Ti2Si3 in P6_3/mmc, Mn on the Ti site, 1/16 substitution | r2SCAN | substitution energy 1.2 eV
Ga2Te5 in I4/m, Na on the Te site (4-fold site), 1/20 substitution | PBEsol | substitution energy -0.7 eV
Sc8As4S3 in C2/m, Ti substituting for Sc (next to 2 As and 3 S), 1 in 16 | r2SCAN | substitution energy 1.5 eV
SiSTe in P-1, Al on the Si site, 1/12 substitution | rev-vdW-DF2 | substitution energy -0.5 eV
CuAu-type NbIr, W on the Ir site, 1/16 substitution | optB88-vdW (remark: doubtful: it includes the strain energy of another functional's geometry) | substitution energy 2.0 eV
thortveitite-type In2Si2O7, Fe on the Si site, 1/8 substitution | PBEsol | substitution energy 6.2 eV
HfNb2Se6, Sb on the Nb site in a sheet, 1/6 substitution | r2SCAN+SOC (remark: doubtful: it includes the strain energy of another functional's geometry) | substitution energy 2.2 eV
AgGa3As2Se2 in P-4m2, Ca on the Ag site, 1/4 substitution | r2SCAN | substitution energy -2.4 eV
CoOsF6 in R-3, Au on the Co site, 1/4 substitution | r2SCAN+rVV10 (remark: doubtful: the run may have ended in a false, metastable or unconverged electronic or spin state) | substitution energy 3.4 eV
HfW3Mo4N8 in Pm, O substituting for N (site 2 of 8), 1 in 16 | HSE06 (remark: doubtful: it includes the strain energy of another functional's geometry) | substitution energy -1.5 eV
NbMo2Se4Te2, W on the Mo site (next to 6 Se) in a sheet, 1/6 substitution | AM05 (remark: doubtful: it includes the strain energy of another functional's geometry) | substitution energy 0.5 eV
Mg2AgInS4 in I-42m, Ga on the Mg site, 1/10 substitution | r2SCAN | substitution energy 3.0 eV
AlB2-type HfB2, Cu on the Hf site, 1/8 substitution | PET-OMat-S (machine-learned potential) | substitution energy 4.6 eV
Sc2Mn2CSi2 in I4/mmm, Nb on the Sc site, 1/10 substitution | PET-OMat-S (machine-learned potential) | substitution energy 0.5 eV
CsK2Sb in Fm-3m, Rb substituting for Cs, 1 in 8 | r2SCAN | substitution energy 0.1 eV
GdInO3 in P6_3cm, Pb on the In site, 1/6 substitution | PBEsol | substitution energy 2.2 eV
Sr2CuZn7 in C222, Ni on the Zn site (site 4 of 5), 1/21 substitution | SevenNet-0 (machine-learned potential) | substitution energy 0.1 eV
Ti6RuAlC4 in P-6m2, Si on the Al site, 1/4 substitution | MACE-MPA-0 (machine-learned potential) | substitution energy -0.2 eV
β-GaSe, W on the Ga site, 1/16 substitution | r2SCAN+D3(BJ)-ATM (remark: doubtful: it includes the strain energy of another functional's geometry) | substitution energy 4.0 eV
CoSn2 in I4/mcm, Fe on the Co site, 1/8 substitution | HSE06 | substitution energy 1.2 eV
Sc2AlN3 in Pmmn, Ga on the Sc site (site 2 of 2), 1/16 substitution | PET-MAD-S 1.6 (machine-learned potential) | substitution energy 4.1 eV
Pb5Se2Te3 in C2/m, In on the Pb site (next to 6 Se), 1/15 substitution | PBEsol | substitution energy 0.6 eV
CaMn2SnO6 in R3, Mg substituting for Mn (site 2 of 2), 1 in 8 | BEEF-vdW (remark: doubtful: it includes the strain energy of another functional's geometry) | substitution energy -2.4 eV
Ba4SrAu in P2_1/m, Ga on the Au site, 1/4 substitution | LDA (remark: doubtful: it includes the strain energy of another functional's geometry) | substitution energy 0.4 eV